Calculated properties

[GGA-PBE] GeBi2Te4, 2D form (remark: doubtful): E_vac − E_CBM = 4.31 eV
[RPBE] Mo2VS4Se2, 2D form (remark: doubtful): work function = 5.31 eV
[GGA-PBE] Li6HgCl8 in Fm-3m: calculated direct gap E_g,dir = 2.489 eV
[PET-OMat-S (machine-learned potential)] brizziite (NaSbO3), +1% (0001) biaxial strain: energy relative to the unstrained structure = 2.224 meV atom⁻¹, average in-plane stress (tensile positive) = 2.599 GPa
[PET-OMat-S (machine-learned potential)] Mn2Ni in I4/mmm (remark: not the ground state): shear modulus (VRH average) = 57.62 GPa, Hill-averaged Young's modulus = 147.6 GPa, single-crystal elastic constant C11 = 203.3 GPa, single-crystal elastic constant C12 = 11.84 GPa, single-crystal elastic constant C13 = 99.69 GPa, single-crystal elastic constant C33 = 228.6 GPa
[GGA-PBE] YSc2N3 in P-3m1, at 3 GPa: cell volume per atom = 12.3 Å^3/atom
[GGA-PBE] CoPdGe2 in P2_1, -2% (001) biaxial strain: density of electronic states g(E) within roughly 0.2 eV on either side of the Fermi level = 0.509 states/eV per atom
[SevenNet-0 (machine-learned potential)] Sc3C2Cl in P-3m1: E_form = -1.12 eV/atom